Simulation summary

Formula  Space group  System  Functional  Average nearest-neighbor distance [angstrom]  Film thickness (nucleus to nucleus) [angstrom]  Minimum distance between any two atoms [angstrom]
monoclinic Pd2Au3Ag(100) surface  C2/m  9.3 Å thin film  r2SCAN  2.819  7.133  2.791